Computed values

We ran r2SCAN molecular dynamics on the recoil ejection of Hf from the surface of clean amorphous HfO₂ after replacing O with 2 Br at 0.8 nm⁻² (outward normal kick of 19.2 eV, Hf site with 5 Hf-O and 1 Hf-Br bonds to the surface, 1.65 Å down from the uppermost atom, 1.19 nm² surface cell at 0 K, one trajectory) (remark: a learned potential made the glass) and found that its potential energy change ΔV at 13.1 fs along the trajectory is 1.94 eV, its potential energy change ΔV at 23.93 fs along the trajectory is 3.85 eV, its potential energy change ΔV at 38.11 fs along the trajectory is 6.01 eV, its potential energy change ΔV at 50.96 fs along the trajectory is 6.51 eV, its potential energy change ΔV at 67.31 fs along the trajectory is 8.36 eV and its potential energy change ΔV at 85.09 fs along the trajectory is 11.32 eV.
We ran r2SCAN molecular dynamics on one impact of a neutral 75 eV Ar atom on Si(100)-2×1 fully covered by Cl-Si-Si-Cl dimers (incident normally, aim point 0.1 Å from the uppermost atom, Cl, path passing Cl 1.9 Å above the top at 0.10 Å and Si at the top at 0.67 Å, slab at 0 K, depth is distance below the host's highest atom, negative above it) (remark: one trajectory, not a mean) and found that its potential energy change ΔV at 0.7 fs along the trajectory is -0.01 eV, its potential energy change ΔV at 4.1 fs along the trajectory is 0.07 eV, its potential energy change ΔV at 7.5 fs along the trajectory is 1.08 eV, its potential energy change ΔV at 11 fs along the trajectory is 7.98 eV, its potential energy change ΔV at 15 fs along the trajectory is 35.31 eV and its potential energy change ΔV at 16 fs along the trajectory is 38.68 eV.
When one impact of a neutral 15 eV Ar atom on rearranged amorphous Si₃N₄ with F and NH (incident along the normal, aimed at a point 0.1 Å from the middle of the widest gap between the top atoms, trajectory axis 0.24 Å from H sitting 1.7 Å below the top and 0.37 Å from N sitting 2.5 Å below the top, slab temperature 0 K, depth below the host's uppermost atom (above it counts as negative)) is calculated with r2SCAN molecular dynamics (remark: the total energy wasn't well conserved; one trajectory, not a mean; a learned potential made the glass), the potential energy change ΔV at 1.3 fs along the trajectory is -0.04 eV, the potential energy change ΔV at 8.8 fs along the trajectory is 0.01 eV, the potential energy change ΔV at 16.3 fs along the trajectory is 0.88 eV, the potential energy change ΔV at 24.3 fs along the trajectory is 3.69 eV, the potential energy change ΔV at 29.4 fs along the trajectory is 5.32 eV and the potential energy change ΔV at 36.6 fs along the trajectory is 5.35 eV.